DFT results

F-decorated Σ11 (113)[11̄0] STGB of FCC Cu, with 1.18 solute atoms per square nanometre by r2SCAN (remark: this method missed its lab check) -> E_seg at the most stable site (reference: most stable site in bulk Cu, negative = bound) -0.47 eV